Relaxed structures from a DFT study of a free-standing 0.55 nm thick (001) film of HfSi2 (Cmcm); 3 atomic layers

They can include metastable forms, forms that only their symmetry keeps from distorting, and reference structures, such as a clean host or a free molecule. Many lattices were held, and may come from another functional.

A film (3 Hf and 6 Si atoms), relaxed in PBEsol:
9
Lattice="3.6583 0 0 1.8291 7.2929 0 0 0 18.6" pbc="T T F"
Si 3.658 6.697 7.384
Hf 3.658 1.456 7.527
Si 1.829 3.55 7.579
Si 1.829 0.783 9.3
Si 3.658 3.6 9.3
Hf 1.829 5.794 9.3
Si 1.829 3.55 11.021
Hf 3.658 1.456 11.073
Si 3.658 6.697 11.216

A film (3 Hf and 6 Si atoms), relaxed in r2SCAN:
9
Lattice="3.6583 0 0 1.8291 7.2929 0 0 0 18.6" pbc="T T F"
Si 3.658 6.714 7.375
Hf 3.658 1.458 7.519
Si 1.829 3.551 7.578
Si 1.829 0.761 9.3
Si 3.658 3.591 9.3
Hf 1.829 5.785 9.3
Si 1.829 3.551 11.022
Hf 3.658 1.458 11.081
Si 3.658 6.714 11.225
